Simulation summary

Formula, Space group, Case, Method, Remark, Electrical resistivity as a 5 nm thin film at 295 K [μΩ·cm], Electrical resistivity as a 10 nm thin film at 295 K [μΩ·cm], Electrical resistivity as a 20 nm thin film at 295 K [μΩ·cm]
Ti3B4, Immm, "(111) top surface, current along [1-10], single crystal with fully diffuse surfaces", r2SCAN + a Boltzmann size-effect model, not checked against measurements; its bulk resistivity comes from a calculation that missed its lab check, 28.2, 20.6, 16.5